[DFT (PBEsol)] RhRu3 (space group P6_3/mmc), Cu_Ru, substituted fraction x = 1/18: DOS within ~0.4 eV of EF = 0.923 states/eV per atom
[DFT (PBEsol)] NbTi3Si2 (space group Fmm2): DOS within ~0.4 eV of EF = 0.602 states/eV per atom, Ti2Si–Nb2Si mixing energy (I4/mcm endmembers as reference) = -22.95 meV/atom
[DFT (PBEsol)] MoNb2Si2 (space group P4/mbm), Cr_Mo, substituted fraction x = 1/6: DOS within ~0.4 eV of EF = 0.646 states/eV per atom, spin polarization near EF = 1.53 %, maximum site-projected spin moment = 1.401 Bohr magnetons
[hybrid DFT (HSE06)] Ga2Cu3Y (space group P6/mmm), Sn_Ga, substituted fraction x = 1/12: DOS within ~0.4 eV of EF = 0.374 states/eV per atom
[r2SCAN+rVV10] Co4La2Ge3As (space group P4mm): DOS within ~0.4 eV of EF = 0.639 states/eV per atom, spin polarization near EF = -1.85 %, maximum site-projected spin moment = 1.028 Bohr magnetons
[DFT (r2SCAN)] Fe8V (space group I4/mmm) (remark: doubtful): DOS within ~0.4 eV of EF = 0.604 states/eV per atom, spin polarization near EF = -39.34 %, maximum site-projected spin moment = 2.654 Bohr magnetons
[MGGAC] CaIn2SnTe4 (space group P2/m), neutral Te interstitial, 32-atom cell: DOS within ~0.4 eV of EF = 0.342 states/eV per atom
[r2SCAN+D4] AlGa2N2As (space group Pm), Al_Ga^{×} (site 3 of 4), periodic cell with 24 atoms: DOS within ~0.4 eV of EF = 0.065 states/eV per atom
[DFT (PBEsol)] CuSc4Mg3 (space group P4/mmm), Cd_Mg (13-fold site), substituted fraction x = 1/12: DOS within ~0.4 eV of EF = 1.060 states/eV per atom
[DFT (r2SCAN)] MnFe6Ga (space group P-6m2), neutral Ga-on-Fe antisite (site 2 of 2), 24-atom cell: DOS within ~0.4 eV of EF = 0.645 states/eV per atom, spin polarization near EF = -48.71 %, cell spin magnetic moment = 57.34 Bohr magnetons, maximum site-projected spin moment = 3.832 Bohr magnetons
[r2SCAN+SOC] Nb3Te (space group Pm-3n): DOS within ~0.4 eV of EF = 0.500 states/eV per atom
[DFT (r2SCAN)] Ag12Ba (space group C2/m), v_Ag^{×} (site 1 of 3), periodic cell with 26 atoms: DOS within ~0.4 eV of EF = 0.272 states/eV per atom
[LDA (VWN)] Au5Sn (space group R32), Rh substituting for Sn, 25% Rh: DOS within ~0.4 eV of EF = 0.391 states/eV per atom
[r2SCAN+SOC] Nb8Ta3 (space group C2/m), Hf_Ta (site 1 of 2), 11.1% Hf-doped: DOS within ~0.4 eV of EF = 1.347 states/eV per atom
[revTPSS] Bi4Mg4CaBa (space group Cmmm): DOS within ~0.4 eV of EF = 0.110 states/eV per atom
[DFT (LDA)] Al2AuTi (space group P4/mmm), v_Au^{×}, periodic cell with 32 atoms: DOS within ~0.4 eV of EF = 0.553 states/eV per atom
[hybrid DFT (HSE06)] BiSn5Mg6 (space group C2/m): DOS within ~0.4 eV of EF = 0.362 states/eV per atom
[DFT (r2SCAN)] W13Ta3 (space group Amm2): DOS within ~0.4 eV of EF = 0.362 states/eV per atom
[hybrid DFT (HSE06)] Zr3Hf2ScN6 (space group C2/m): DOS within ~0.4 eV of EF = 0.234 states/eV per atom
[DFT (r2SCAN)] In2RuY6 (space group P31m), Sn_In, substituted fraction x = 1/6: DOS within ~0.4 eV of EF = 0.986 states/eV per atom
[DFT (r2SCAN)] Au4PdIr3La8 (space group R-3m), v_Ir^{×}, periodic cell with 32 atoms: DOS within ~0.4 eV of EF = 0.644 states/eV per atom
[optB88-vdW] Mo3TaGe4Si4 (space group Pm): DOS within ~0.4 eV of EF = 0.221 states/eV per atom
[DFT (PBEsol)] AuPt9Fe2 (space group P4/mmm), Pd_Pt (site 3 of 4), substituted fraction x = 1/36: DOS within ~0.4 eV of EF = 0.948 states/eV per atom, spin polarization near EF = -22.98 %, cell spin magnetic moment = 34.99 Bohr magnetons, maximum site-projected spin moment = 3.266 Bohr magnetons
[HSE06+D3(BJ)] Zr3S4Te2 (space group P3m1): DOS within ~0.4 eV of EF = 0.176 states/eV per atom
[DFT (PBEsol)] α-titanium aluminum carbide 312, O_C, substituted fraction x = 1/16: DOS within ~0.4 eV of EF = 0.331 states/eV per atom
[hybrid DFT (HSE06)] Nb8CN4 (space group P4/mmm), O substituting for C, 1 in 4: DOS within ~0.4 eV of EF = 0.473 states/eV per atom
[DFT (LDA)] ordered Ta0.5Nb2.5In (space group I4/mmm): DOS within ~0.4 eV of EF = 0.676 states/eV per atom
[vdW-DF3-opt1] Co3PdSiGe3 (space group Cm): DOS within ~0.4 eV of EF = 0.593 states/eV per atom
[hybrid DFT (HSE06)] NbTi2Hf3O10 (space group Cm): DOS within ~0.4 eV of EF = 0.060 states/eV per atom, spin polarization near EF = 20.24 %, maximum site-projected spin moment = 1.054 Bohr magnetons
[LAK] Sn6Ge5Si (space group P3m1): DOS within ~0.4 eV of EF = 0.129 states/eV per atom
[DFT (r2SCAN)] TiNb15 (space group Pm-3m), neutral Nb vacancy (site 4 of 4), 32-atom cell: DOS within ~0.4 eV of EF = 1.265 states/eV per atom
[hybrid DFT (HSE06)] Ag3Te (space group C2/m), v_Te^{×}, periodic cell with 32 atoms: DOS within ~0.4 eV of EF = 0.150 states/eV per atom